At the DFT-PBEsol level, a neutral Ti vacancy (next to 12 Co and 4 Ti) in Ti3NbCo8 in P-4m2 (24-atom cell) shows an average outward movement of the atoms coordinating the defect site of -0.036 Å and a maximum atomic displacement in the host lattice of 0.300 Å.